Simulation summary

Task: estimate the PBE result for monoclinic Co₂SbAsS₂ (space group #4) ((001) in-plane biaxial strain of +1.6%) (remark: doubtful).
Answer: effective mass of electrons 0.59 mₑ

Q: What does PBE give for monoclinic SnPSe₃ (space group #14) (ε = -3% along [100], all other strain components zero) (remark: doubtful: the k-points may have missed a band edge, or a crossing of bands)?
A: The effective mass of electrons is 0.57 mₑ.

Q: What does PBEsol give for CdHgCo4O8 (space group F-43m)?
A: The effective mass of electrons is 0.75 mₑ.

Q: What does WC give for orthorhombic sodium metasilicate (Na₂SiO₃) (space group #36) ((010) in-plane biaxial strain of +1%)?
A: The effective mass of electrons is 0.47 mₑ.

Task: estimate the PBE result for monoclinic ZnAl₂ZrN₄ (space group #6).
Answer: effective mass of electrons 0.35 mₑ

Task: estimate the LDA result for trigonal AgCuCl₂ (space group #156) ((0001) in-plane biaxial strain of +3.6%).
Answer: effective mass of electrons 0.18 mₑ

Task: estimate the PBE result for cubic Tl₂LiScF₆ (space group #225) (at 6 GPa).
Answer: effective mass of electrons 0.42 mₑ

Q: What does PBE give for ZrO2 (space group Pca21) (remark: doubtful)?
A: The effective mass of electrons is 1.27 mₑ.

Task: estimate the GLLB-SC result for monoclinic gallium(III) selenide.
Answer: effective mass of electrons 0.18 mₑ

Q: What does PBEsol give for rhombohedral AlB₄N₅ (space group #160) ((101̄0) in-plane biaxial strain of +2%)?
A: The effective mass of electrons is 0.51 mₑ.

Task: estimate the PBEsol result for LaBiAl2O6 (space group P-3m1) (on the lattice of LaYAl2O6).
Answer: effective mass of electrons 0.46 mₑ

Task: estimate the PBE result for monoclinic WO3 (space group P21/c) (remark: doubtful).
Answer: effective mass of electrons 0.35 mₑ
Measurements on WO3 (P21/c) find an electron mass of 0.9 m_e (298 K, approximate value).

Task: estimate the optB88-vdW result for tetragonal Cs₂Pb₂Cl₃Br₃ (space group #115) ((001) in-plane biaxial strain of +2%).
Answer: effective mass of electrons 0.24 mₑ

Q: What does r²SCAN+rVV10 give for rhombohedral Mg₂SnGeO₆ (space group #146) (ε = +2% along [112̄0], all other strain components zero)?
A: The effective mass of electrons is 0.31 mₑ.

Q: What does PBE give for rhombohedral In₂Al₂P₃As (space group #160) ((0001) in-plane biaxial strain of -2.4%)?
A: The effective mass of electrons is 0.27 mₑ.

Task: estimate the PBE result for tetragonal Sr₂TiSnO₆ (space group #123).
Answer: effective mass of electrons 0.66 mₑ

Task: estimate the revPBE result for trigonal NaLiSO (space group #156).
Answer: effective mass of electrons 0.62 mₑ

Q: What does GLLB-SC give for SiO2 (space group P6222) (+2% uniaxial strain along [0001], other dimensions held)?
A: The effective mass of electrons is 0.56 mₑ.
In experiments on SiO2 (amorphous), the electron mass is 0.5 m_e (film, tunnelling effective mass, thermally grown thin oxide, Fowler-Nordheim tunnelling).

Q: What does PBE give for tetragonal SrPbTi₂O₆ (space group #123) (remark: doubtful)?
A: The effective mass of electrons is 0.65 mₑ.

Task: estimate the GLLB-SC result for Cs2Al2SO3 (space group R-3m).
Answer: effective mass of electrons 0.39 mₑ

Q: What does PBEsol give for a two-dimensional (2D) nanosheet of WMoS₂Se₂?
A: The effective mass of electrons is 0.46 mₑ.

Q: What does r²SCAN+D3(BJ) give for a two-dimensional (2D) nanosheet of Ga₄TeSeS₂ (remark: doubtful)?
A: The effective mass of electrons is 0.21 mₑ.

Task: estimate the PBE result for brownmillerite Sr₂In₂O₅ (space group #46) (-0.8% [100] uniaxial strain).
Answer: effective mass of electrons 0.28 mₑ

Task: estimate the rev-vdW-DF2 result for trigonal Sc₃Al₂InN₆ (space group #157) (using the Ga₃Al₂InN₆ cell parameters).
Answer: effective mass of electrons 0.37 mₑ